formula & system & functional & remark & result \\
\hline
a-SiO$_{2}$ with an OH site density of 4.1 sites/nm² & reaction O-H* + Hf(MeCp)2Me2 → O-Hf(MeCp)Me2* + MeCpH (Hf(MeCp)2Me2 = dimethylbis(methylcyclopentadienyl)hafnium), supercell area 1.45 nm², p$_{gas}$ = 10 Pa & transition-state theory on rev-vdW-DF2//r2SCAN+rVV10 & this method missed its lab check on sticking probabilities; one patch of a glass that a learned potential made; the saddle may be that of another motion; the slab has a lower form; with estimated vibrations & log10 of the rate constant from the adsorbed state in s⁻¹ at 250 °C -1.2 \\
H2 adsorbed on Si(100)-(2×1), with one OH and one H on each dimer, and every OH on the same side of the row & coverage 0.85 per nm², intact & r2SCAN+rVV10 & not checked against measurements & adsorption energy, defined as E(adsorbate/surface) − E(surface) − E(free adsorbate) -0.07 eV \\
a-InGaZnO (In:Ga:Zn = 1:2:1) & Zn atom (bonded to 5 O; 3.20 Å from the defect) at an O vacancy holding one H (charge -1; as H on metal; the missing O was bonded to 1 In, 2 Ga and 1 Zn; nearest metals Ga at 1.6 Å, In at 1.8 Å, Ga at 2.1 Å, Zn at 2.6 Å and Zn at 3.6 Å) & r²SCAN & not checked against measurements; a learned potential made the glass; metals trap two of the electrons, and in HSE06 such forms are almost never as stable as charge +1; without the cell's charged background, about 0.2 eV higher per unit of positive charge; with the core hole its sign may differ & initial-state chemical shift of the Zn 1s binding energy from its mean in the defect-free film -0.37 eV; initial-state zinc 1s core-electron binding energy minus that of the same atom without the defect -0.24 eV \\
the gas-phase dissociative electron attachment e⁻ + Si2Br6 → SiBr3⁻ + SiBr3 & parent molecule: hexabromodisilane & B2GP-PLYP-D3(BJ)//ωB97X-D3(BJ) & not checked against measurements & thermodynamic threshold energy at 0 K 0.12 eV \\
monoclinic hafnia & C$_\text{O}$–Sn$_\text{Hf}$, charge -2, on the O site with 4 Hf at 2.14 to 2.25 Å, atom: Hf with 6 O at 2.08 to 2.27 Å and 1 C at 2.18 Å, 2.2 Å from the defect & r2SCAN ΔSCF & such values missed their lab check, which had only other elements; the frozen core may make Hf's shifts 10 to 20% too large & ΔE$_{B}$(Hf 4f) relative to the perfect crystal -1.35 eV; initial-state component of the hafnium 4f XPS chemical shift, referenced to the defect-free host -1.09 eV; ΔE$_{B}$(Hf 4f) due to final-state effects (vs. the pristine host) -0.26 eV \\
initially bare Al(111), after adsorbing 29.0 H per nm² & 0.83 nm² cell & r2SCAN+rVV10 & a rebuilt layer, which a real surface needn't reach & mean q$_{Bader}$ of added H (bound to 2 Al, at least one of them > 0.6 Å above the H) -0.82 e; avg. H-Al bond length (added H bonded to 2 Al, ≥1 of them over 0.6 Å above it) 1.751 Å \\
zinc volume diffusion in crystalline fcc copper & - & r²SCAN & this method missed its lab check & migration energy of the substitutional zinc–copper vacancy complex 0.81 eV \\
one Au atom on a free-standing trigonal-prismatic (1H) WS$_{2}$ monolayer missing one S atom from its upper face & relaxed adsorption geometry, approach from above, periodic sheet of 80 atoms & HSE06+rVV10 on r2SCAN+rVV10 geometries & - & highest occupied eigenvalue aligned to the electrostatic vacuum potential on the atom's side -4.90 eV; LUMO energy relative to the vacuum level on the atom's side -4.16 eV \\
amorphous WO$_{3}$ with 4.1 × 10¹⁴ OH/cm² (model of W native oxide) & reaction Ru(dmbd)(CO)3 → Ru(dmbd)(CO)2* + CO (Ru(dmbd)(CO)3 = tricarbonyl(2,3-dimethylbutadiene)ruthenium), supercell area 1.46 nm², p$_{gas}$ = 10 Pa & transition-state theory on rev-vdW-DF2//r2SCAN+rVV10 & this method missed its lab check on sticking probabilities; a lower path may exist; one patch of a glass that a learned potential made & Arrhenius activation energy of the reaction from the adsorbed state at 250 °C 1.60 eV; log10 of the rate constant from the adsorbed state in s⁻¹ at 250 °C -2.0; log k$_{b}$ (base 10, backward reaction, s⁻¹) at 250 °C 11.6; base-10 logarithm of the reactive sticking coefficient, 250 °C -14.6 \\
gaseous SnH2(iPr)⁻ & singlet, anion of: dihydrido(isopropyl)tin & ωB97X-D3(BJ) & - & charge on the Sn atom from Hirshfeld population analysis (HPA) -0.24 e; Hirshfeld atomic charge of each terminal H bound to the Sn centre -0.19 e; isopropyl Hirshfeld charge -0.37 e \\
gaseous Al(C2H5)2I & - & PBE0-D3(BJ) & - & Al-C bond length (central atom to ligand) 1.954 Å; Al-I bond length (central atom to ligand) 2.497 Å; net atomic charge of the central Al (IAO analysis) 0.92 e; Bader charge of the central Al atom 2.23 e \\
dissociation of adsorbed Al(CH$_{3}$)F$_{2}$ into adsorbed Al(CH$_{3}$)F and F on Rh(211) & - & rev-vdW-DF2 & this method puts whole depositions too far uphill & reaction energy relative to isolated adsorbed species, without coadsorbate interactions 0.72 eV \\
a-InGaZnO (In:Ga:Zn = 2:1:1) & In atom (bonded to 6 O at 2.06 to 2.21 Å), quenched structure 4, no defects & LAK on r2SCAN geometries & such values missed their lab check, which had only other elements; a learned potential made the glass & quadrupole coupling constant C_Q of ¹¹⁵In -153 MHz \\
gas-phase reaction MoOF4 + SiH3NHSiH3 → Mo(N(SiH3)2)(OH)F4 & second reactant: a molecular model of an imide bridge; surface modeled: silicon nitride & transition-state theory with Eckart tunneling on ωB97M-V//ωB97X-D3(BJ) & not checked against measurements & log10 k$_{HPL}$ at 100 °C (k in cm³/molecule/s) -36.6; log10 k$_{HPL}$ at 200 °C (k in cm³/molecule/s) -32.2; log10 k$_{HPL}$ at 300 °C (k in cm³/molecule/s) -29.2; log10 k$_{HPL}$ at 400 °C (k in cm³/molecule/s) -27.1 \\
Si⁻ production by DEA to gas-phase HNSi with NH as the neutral fragment & parent molecule: iminosilylene & r2SCAN-D4//ωB97X-D3(BJ) & not checked against measurements & thermodynamic threshold energy at 0 K 4.79 eV \\
a-InGaZnO$_{4}$ (low density, 5.53 g/cc) & O atom (bonded to 1 In, 1 Ga and 1 Zn; 3.82 Å from the defect) at an O vacancy holding two H (charge 0; as two H on metals; the missing O was bonded to 4 In; nearest metals In at 2.1 Å, In at 2.3 Å, In at 2.3 Å, In at 2.5 Å and Zn at 3.5 Å) & LAK on r2SCAN geometries & such values missed their lab check; a learned potential made the glass; the structure isn't a minimum in HSE06 & C_Q (e²qQ/h) of ¹⁷O 5.03 MHz \\